{"formula": "OH-terminated α-cristobalite SiO2(101) with 4.9 single Si-OH groups per nm²", "case": "band of the bend of CH bonded to two C and Ru (mixed with the C-C stretch of CH bonded to two C and Ru; the 3rd highest in wavenumber of 5 such; 2 modes per cell) at the reacting site before the step O-Ru(C5H5)* + HCOOH → O-Ru(O2CH)* + CpH (earlier: RuCp2 binds at O-H and loses Cp as CpH), A_cell = 1.6 nm²", "xc": "r²SCAN+rVV10", "remark": "not checked against measurements", "IR intensity per cell with the field normal to the surface [km/mol]": 8.4}